Computed values

HSE06 predicts that Pb2SiC in R3m has a volume of 21.6 Å³ per atom.
PBEsol+SOC predicts that CrRh3 in Pm-3m (spins parallel) has a density of states within about 0.4 eV of the Fermi level of 0.995 states/eV per atom, a largest spin moment on one atom of 1.722 μB and a largest orbital moment on one atom, in size of 0.020 μB.
PBEsol predicts that IrAg7 in Fm-3m (at 9 GPa) has a volume of 15.3 Å³ per atom.
HSE06 gives RbNCO in R3m a calculated band gap of 5.59 eV.
r2SCAN predicts that Ag4BaAs2 in R-3m has a volume of 22.2 Å³ per atom.
r2SCAN gives ScTiCu4In2 in I4mm a density of states within about 0.4 eV of the Fermi level of 0.604 states/eV per atom and an energy relative to the P4/mmm order with 100% unlike pairs of 142.6 meV/atom.
r2SCAN predicts that CSi4 in Imm2 has an energy of formation of 0.16 eV per atom.
r2SCAN predicts that Pb2Sn3HgTe6 in C2/m has a shortest distance from Hg to its first shell of neighbours of 3.152 Å and a longest distance from Hg to its first shell of neighbours of 3.294 Å.